We ran r2SCAN on HfZr2O6 (I4/mmm) and found that its mean atomic volume is 10.9 Å³ per atom.